According to r²SCAN, D03 Cu3Al has an interband ε2 (0.5 eV) of 1.6, an interband ε2 (0.75 eV) of 0.52, an interband ε2 (1 eV) of 0.27, an interband ε2 (1.25 eV) of 0.18, an interband ε2 (1.5 eV) of 0.14 and an interband ε2 (2 eV) of 0.11. According to r²SCAN, BaPdIn6 in P4/mmm has an interband ε2 (3 eV) of 14 and an interband ε2 (5 eV) of 4.2. According to r²SCAN, Ba3InAlSn2 in Imm2 has an interband ε2 (3 eV) of 11 and an interband ε2 (5 eV) of 5.1. At the r²SCAN level, tetragonal YPt2GaAl in I-4m2 shows an interband ε2 (3 eV) of 7.8 and an interband ε2 (5 eV) of 6.4. According to r²SCAN, orthorhombic Sc2PdZn5 in Cmcm has an interband ε2 (3 eV) of 13 and an interband ε2 (5 eV) of 7.5. At the r²SCAN level, orthorhombic Y2In5Sn in Pbam shows an interband ε2 (0.5 eV) of 110, an interband ε2 (0.75 eV) of 42, an interband ε2 (1 eV) of 34, an interband ε2 (1.25 eV) of 30, an interband ε2 (1.5 eV) of 32 and an interband ε2 (2 eV) of 25. According to r²SCAN, hexagonal ScHf in P-6m2 has an interband ε2 (3 eV) of 16 and an interband ε2 (5 eV) of 6.4. According to r²SCAN, rhombohedral La3MgRh8 in R3m has an interband ε2 (0.5 eV) of 75, an interband ε2 (0.75 eV) of 67, an interband ε2 (1 eV) of 65, an interband ε2 (1.25 eV) of 43, an interband ε2 (1.5 eV) of 35 and an interband ε2 (2 eV) of 22. According to r²SCAN, 6H-perovskite Ba3ZrIr2O9 has an interband ε2 (0.5 eV) of 1.0, an interband ε2 (0.75 eV) of 2.1, an interband ε2 (1 eV) of 4.1, an interband ε2 (1.25 eV) of 3.4, an interband ε2 (1.5 eV) of 1.6 and an interband ε2 (2 eV) of 3.4. At the r²SCAN level, tetragonal Mg3Ag12Al in P4/mmm shows an interband ε2 (3 eV) of 6.4 and an interband ε2 (5 eV) of 3.4. At the r²SCAN level, orthorhombic NbNiB2 in Pnma shows an interband ε2 (3 eV) of 15 and an interband ε2 (5 eV) of 12. At the r²SCAN level, YZr2Cu in Immm shows an interband ε2 (3 eV) of 11 and an interband ε2 (5 eV) of 8.0. According to r²SCAN, orthorhombic Pd4AuAl in Cmmm has an interband ε2 (0.5 eV) of 56, an interband ε2 (0.75 eV) of 45, an interband ε2 (1 eV) of 38, an interband ε2 (1.25 eV) of 29, an interband ε2 (1.5 eV) of 23 and an interband ε2 (2 eV) of 17. According to r²SCAN, monoclinic AgGa4Al in C2/c has an interband ε2 (0.5 eV) of 224, an interband ε2 (0.75 eV) of 115, an interband ε2 (1 eV) of 69, an interband ε2 (1.25 eV) of 52, an interband ε2 (1.5 eV) of 41 and an interband ε2 (2 eV) of 26. At the r²SCAN level, orthorhombic Y3Zn9Ge2 in Immm shows an interband ε2 (3 eV) of 15 and an interband ε2 (5 eV) of 8.1. According to r²SCAN, tetragonal Tl8Pb in I4/mmm has an interband ε2 (3 eV) of 6.7 and an interband ε2 (5 eV) of 3.0.